crystal	system	method	remark	result
β-Si3N4(0001) with 6.0 NH2 and 6.0 NH per nm²	reaction Ta-N-H* + BCl3 → Ta-N-BCl2* + HCl (next cycle's ligand exchange; following N-H* + TaCl5 → N-TaCl4* + HCl and then N-TaCl4* + NH3 → N-TaCl3(NH2)* + HCl and then N-TaCl3(NH2)* + NH3 → N-TaCl2(NH2)2* + HCl and then N-TaCl2(NH2)2* + NH3 → N-TaCl(NH2)3* + HCl and then N-TaCl(NH2)3* + NH3 → N-Ta(NH2)4* + HCl; the grafted Ta is bonded to one NH of the surface), 1.50 nm² cell	transition-state theory on RPBE//r2SCAN+rVV10	r2SCAN+rVV10 missed its lab check on barriers	log10 k for the surface reaction of the adsorbed reactant (k in s⁻¹, 100 °C) 0.8; log10 k for the surface reaction of the adsorbed reactant (k in s⁻¹, 200 °C) 3.3; log10 k for the surface reaction of the adsorbed reactant (k in s⁻¹, 300 °C) 4.9; log10 k for the surface reaction of the adsorbed reactant (k in s⁻¹, 400 °C) 6.0
adsorbate-free Si(001)-(2×1)	reaction PH2C(CH3)3(g) → PHC(CH3)3* + H* (dissociative adsorption) at neighbouring atoms of two dimers in one row (bare Si and bare Si), A = 2.36 nm² per surface cell	transition-state theory on RPBE//r2SCAN+rVV10	r2SCAN+rVV10 missed its lab check on barriers; the path was followed in a higher electronic state	log10 k (s⁻¹) for barrier crossing from the adsorbed state, 400 °C 10.9; log10 k (s⁻¹) for barrier crossing from the adsorbed state, 600 °C 11.4; log10 k (s⁻¹) for barrier crossing from the adsorbed state, 800 °C 11.7
amorphous SiO2 surface with an OH density of 4.1 nm⁻²	etch step (*O)3Si(OH) + HF(g) + HF(g) → (*O)2SiF(OH) + *OH + HF(g) (HF breaking the Si-O back bond, with a second HF as the proton's relay), initial Si site coordination: 4 O at 1.60/1.63/1.64/1.64 Å, A_cell = 1.45 nm²	transition-state theory on RPBE//r2SCAN+rVV10	r2SCAN+rVV10 missed its lab check on barriers; one patch of a glass that a learned potential made; one site of one small amorphous model; the surface is metastable, as it has a lower form	log10 k (k in s⁻¹) at 25 °C, starting from the adsorbed state -9.6; log10 k (k in s⁻¹) at 250 °C, starting from the adsorbed state -0.3; log10 k (k in s⁻¹) at 600 °C, starting from the adsorbed state 4.6
hydrogen-terminated germanium (111) with one Ge-H bond per top-layer atom	etch step (*Ge)SiH2Cl + HF(g) + H2O(g) → *GeH + H2O(g) + SiH2ClF(g) (HF breaking the last Si-Ge back bond, with H2O as the proton's relay), simulation cell of 1.25 nm²	transition-state theory on r2SCAN+rVV10	this method missed its lab check on barriers	log₁₀ of the surface reaction rate constant k (s⁻¹) from the adsorbed state at 25 °C -4.9; log₁₀ of the surface reaction rate constant k (s⁻¹) from the adsorbed state at 250 °C 1.1; log₁₀ of the surface reaction rate constant k (s⁻¹) from the adsorbed state at 600 °C 4.2
chlorinated α-Al2O3(0001) surface: 5.1 terminal Cl per nm², 5.1 bridging OH per nm²	reaction O-H* + Si2Cl6 → O-Si(SiCl3)Cl2* + HCl (first ligand exchange; SiCl3 = trichlorosilyl), in-plane supercell area of 1.37 nm²	transition-state theory on r2SCAN+rVV10	this method missed its lab check on barriers	log10 k for the surface reaction of the adsorbed reactant (k in s⁻¹, 300 °C) -14.5; log10 k for the surface reaction of the adsorbed reactant (k in s⁻¹, 400 °C) -10.6